crystal  case  method  remark  result
bare β-Si3N4(0001)  Cl atom (in Cl3Si; bonded to Si; one of 3 alike) of the adsorbed product of the step SiCl3* → SiCl2* + Cl* (earlier: Si2Cl6 dissociates at its bond to SiCl3; SiCl3 = trichlorosilyl), coverage 0.67 per nm²  r²SCAN ΔSCF on r²SCAN+rVV10 geometries  its lab check passed, but had no case like this; the surface is metastable, as it has a lower form; the product may have lower forms  core-level Cl 2p3/2 binding energy (from the vacuum level of the adsorbate-free surface, calibrated to one measured line) 204.57 eV
single Ni atom adsorbed on monolayer 1T-SnS2  -  rev-vdW-DF2  the same calculation in r2SCAN+rVV10 missed its lab check on metal adatoms; the program warned about an electronic state  adsorption energy from the free atom (negative if bound) -4.653 eV
interstitial O near the interfaces of the HfO2/SiO2 stack on Si(001)  0.6 Å from interface 1 into the Si, upper Si(001)–SiO2 interface, q = 0: bonded to 2 Si, q = -2: bonded to 2 Si  HSE06  one site in one model; one charge is only metastable; its rebonding leaves an atom further out short of a bond; not converged with the cell's size; its depth differs with its charge; this method missed its lab check  mass-weighted displacement ΔQ between the charge states (-1/-2) 2.5 amu^½ Å
dissociation of adsorbed SiH4 into adsorbed SiH3 and H on the Cl-covered, Si-terminated Mo3Si(110) surface (8.9 Cl nm⁻²)  slab area 1.35 × 10⁻¹⁴ cm² per cell  optB88-vdW//rev-vdW-DF2  not checked against measurements; the layer rearranges into a higher form than its reference, and a lower one may exist  reaction energy (each species adsorbed separately) 0.77 eV